Crystal, Symmetry, System, Functional, Remark, Result
InNiSb, F-43m, -, optB86b-vdW, -, density of electronic states g(E) within roughly 0.2 eV on either side of the Fermi level 0.377 states/eV per atom; average vF 7.500 10⁵ m/s
Ti3IrRh2, P4/mmm, "(101) surface, 8.4 Å film", HSE06, -, density of electronic states g(E) within roughly 0.2 eV on either side of the Fermi level 0.280 states/eV per atom
Hf2TlC, P63/mmc, -, HSE06, -, density of electronic states g(E) within roughly 0.2 eV on either side of the Fermi level 0.209 states/eV per atom
PdAuBi6, R-3, "(11-20) facet, 7.0-Å-thick slab", PBEsol, -, density of electronic states g(E) within roughly 0.2 eV on either side of the Fermi level 0.419 states/eV per atom
Ca5Ag, C2/m, -, vdW-DF2, -, density of electronic states g(E) within roughly 0.2 eV on either side of the Fermi level 1.100 states/eV per atom
LaPtPdIn, R3m, "(11-20) facet, 9.2-Å-thick slab", rev-vdW-DF2, -, density of electronic states g(E) within roughly 0.2 eV on either side of the Fermi level 0.598 states/eV per atom
Fe13Si2, C2/m, "(100) surface, 11.3 Å film", PBEsol, -, density of electronic states g(E) within roughly 0.2 eV on either side of the Fermi level 0.910 states/eV per atom; near-EF spin polarization 10.74 %; maximum local spin moment 2.504 μ_B
RhTeS2, R-3m, "(11-20) facet, 3.5-Å-thick slab", GAM, doubtful, density of electronic states g(E) within roughly 0.2 eV on either side of the Fermi level 0.601 states/eV per atom
HfTi2Se6, P-31m, -, vdW-DF3-opt1, -, density of electronic states g(E) within roughly 0.2 eV on either side of the Fermi level 0.257 states/eV per atom
Ta2NbP3, -, "(10-10) film, about 10 Å thick ({11-20} on the underlying hexagonal axes), with Ti for the outermost Ta", r2SCAN, -, density of electronic states g(E) within roughly 0.2 eV on either side of the Fermi level 0.619 states/eV per atom
Sc2Zn2Sn, P4/mbm, -, PBEsol, doubtful, density of electronic states g(E) within roughly 0.2 eV on either side of the Fermi level 0.511 states/eV per atom
RuPdGa2, Fm-3m, "(110) facet, 8.5-Å-thick slab", PBEsol, -, density of electronic states g(E) within roughly 0.2 eV on either side of the Fermi level 0.501 states/eV per atom
NiAu2CuSn2, Immm, "(010) facet, 8.3-Å-thick slab", SCAN+rVV10, doubtful, density of electronic states g(E) within roughly 0.2 eV on either side of the Fermi level 0.437 states/eV per atom
Cs2TcBr4I2, I4/mmm, -, r²SCAN+SOC, -, density of electronic states g(E) within roughly 0.2 eV on either side of the Fermi level 1.277 states/eV per atom
Ba2Mg6In, C2/m, -, PBEsol, doubtful, density of electronic states g(E) within roughly 0.2 eV on either side of the Fermi level 0.613 states/eV per atom
Ag2ZnF5, Cmcm, "(110) facet, 8.0-Å-thick slab", PBEsol, -, density of electronic states g(E) within roughly 0.2 eV on either side of the Fermi level 0.622 states/eV per atom
Zr2TiZn3, P4/mmm, -, HISS, -, density of electronic states g(E) within roughly 0.2 eV on either side of the Fermi level 0.237 states/eV per atom
CrNi4, I4/m, "(001) facet, 3.4-Å-thick slab", r2SCAN, -, density of electronic states g(E) within roughly 0.2 eV on either side of the Fermi level 1.369 states/eV per atom; near-EF spin polarization -52.72 %; maximum local spin moment 3.842 μ_B
Cu4Al, P-3m1, "(10-10) surface, 9.1 Å film", LDA, -, density of electronic states g(E) within roughly 0.2 eV on either side of the Fermi level 0.309 states/eV per atom
Fe2Pd7, Fmmm, -, HSEsol, -, density of electronic states g(E) within roughly 0.2 eV on either side of the Fermi level 0.320 states/eV per atom; near-EF spin polarization -37.16 %; maximum local spin moment 3.803 μ_B
BaPdAg2, R-3m, -, HSEsol, -, density of electronic states g(E) within roughly 0.2 eV on either side of the Fermi level 0.376 states/eV per atom; average vF 7.132 10⁵ m/s
SnTe5, -, "(100) film, about 11 Å thick", r2SCAN, doubtful, density of electronic states g(E) within roughly 0.2 eV on either side of the Fermi level 0.472 states/eV per atom
Pd8Au2Te, C2/m, "(110) facet, 3.9-Å-thick slab", PBEsol, -, density of electronic states g(E) within roughly 0.2 eV on either side of the Fermi level 1.292 states/eV per atom
BaRhCu2, R3m, "(11-20) surface, 6.4 Å film", LDA, -, density of electronic states g(E) within roughly 0.2 eV on either side of the Fermi level 0.540 states/eV per atom
BaPdAgZn, R3m, "(11-20) facet, 6.7-Å-thick slab", r2SCAN, -, density of electronic states g(E) within roughly 0.2 eV on either side of the Fermi level 0.349 states/eV per atom
NiAl4, I4/mmm, "(110) surface, 7.8 Å film", HISS, doubtful, density of electronic states g(E) within roughly 0.2 eV on either side of the Fermi level 0.449 states/eV per atom
Ag2CuSbTe4, I-42m, "(100) surface, 12.4 Å film", r2SCAN, -, density of electronic states g(E) within roughly 0.2 eV on either side of the Fermi level 0.438 states/eV per atom
NbRu5Al4, P4/mmm, "(110) facet, 8.6-Å-thick slab", r2SCAN, -, density of electronic states g(E) within roughly 0.2 eV on either side of the Fermi level 0.742 states/eV per atom
Ti2TaBi, -, "film, in (110) orientation,, roughly 12 angstroms thick", LDA, -, density of electronic states g(E) within roughly 0.2 eV on either side of the Fermi level 0.871 states/eV per atom
LaTiGe, P4/nmm, "(100) facet, 8.2-Å-thick slab", PBEsol, -, density of electronic states g(E) within roughly 0.2 eV on either side of the Fermi level 0.945 states/eV per atom; near-EF spin polarization -8.13 %; maximum local spin moment 0.434 μ_B
UCoAs2, P4/nmm, -, LDA+SOC, doubtful, density of electronic states g(E) within roughly 0.2 eV on either side of the Fermi level 1.609 states/eV per atom; maximum local spin moment 0.779 μ_B; largest orbital moment magnitude on any atom 1.156 μ_B
Sc5PSe4, I4/m, "(100) facet, 12.8-Å-thick slab", r2SCAN, -, density of electronic states g(E) within roughly 0.2 eV on either side of the Fermi level 0.571 states/eV per atom